Calculated properties

formula & space group & case & method & remark & result \\
\hline
monoclinic HfO2 & P21/c & interstitial C, charge -1, spin 1/2, about C1 symmetry, nucleus: O with 4 Hf at 2.15 to 2.27 Å, 2.68 Å from the atom with the most spin & PBEsol on HSE06 geometries & this charge is never the stable one & a_iso(¹⁷O) -22.9 MHz; uniaxial hyperfine constant b of the oxygen-17 nucleus (A∥ = a + 2b) -7.33 MHz; ¹⁷O nuclear quadrupole coupling e²Qq/h 0.74 MHz; site spin magnetisation (Voronoi-cell integration) 0.053 electrons \\
α-Al2O3 & R-3c & Cl on O's site next to a vacancy of O, charge 0, spin 1/2, about C1 symmetry, nucleus: O with 4 Al at 1.85 to 2.05 Å, 2.95 Å from the atom with the most spin & r²SCAN on HSE06 geometries & in a test radical the isotropic part was over 25% off the all-electron value & a_iso(¹⁷O) -40.6 MHz; uniaxial hyperfine constant b of the oxygen-17 nucleus (A∥ = a + 2b) -5.36 MHz \\
low quartz (SiO2) & - & interstitial Ag (Ag_i), charge 0, spin 1/2, about C2 symmetry, nucleus: O with 2 Si at 1.63 to 1.64 Å and 1 Ag at 2.36 Å, 2.36 Å from the atom with the most spin, mean of 2 alike & hybrid DFT (HSE06) & this charge is never the stable one & a_iso(¹⁷O) -19.8 MHz; uniaxial hyperfine constant b of the oxygen-17 nucleus (A∥ = a + 2b) -1.72 MHz; ¹⁷O nuclear quadrupole coupling e²Qq/h -5.45 MHz; quadrupole asymmetry parameter 0.42; site spin magnetisation (Voronoi-cell integration) 0.016 electrons; atomic s spin population ρ_s (PAW sphere) 0.002 electrons \\
Ga1 In1 O4 Zn1 & P2/m, no. 10 & Sn–vacancy complex (Sn_Ga–V_Ga), Ga and Zn ordered in rows, charge -1, spin 1/2, about C1 symmetry, nucleus: O with 2 Ga at 1.88 to 2.21 Å and 2 Zn at 1.98 to 1.99 Å, 2.55 Å from the atom with the most spin & DD-PBE0 on HSE06 geometries & this charge is never the stable one & a_iso(¹⁷O) -24.3 MHz; uniaxial hyperfine constant b of the oxygen-17 nucleus (A∥ = a + 2b) -14.0 MHz; site spin magnetisation (Voronoi-cell integration) 0.079 electrons \\
beta-Ga2O3 & C2/m & N on O's site next to a vacancy of O, charge 0, spin 1/2, on the O site with 3 Ga at a mean 1.91 Å and the O site with 4 Ga at a mean 2.01 Å, about Cs symmetry, nucleus: O with 3 Ga at 1.84 to 1.94 Å, 3.48 Å from the atom with the most spin, mean of 2 alike & r²SCAN on HSE06 geometries & this charge is never the stable one; in a test radical the isotropic part was over 25% off the all-electron value & a_iso(¹⁷O) -8.12 MHz; uniaxial hyperfine constant b of the oxygen-17 nucleus (A∥ = a + 2b) -1.51 MHz \\